Calculated properties

Task: estimate the r2SCAN result for chalcopyrite ZnGeAs2.
Answer: density 5.30 g/cm³, energy above competing phases -61 meV/atom and cohesive energy 3.00 eV/atom
Measurements on it find a density of 5.32 g/cm³ (chalcopyrite).

Q: What does r2SCAN give for AgSc3S4Cl2 in C2/m?
A: The density is 3.30 g/cm³ and the cohesive energy is 4.87 eV/atom.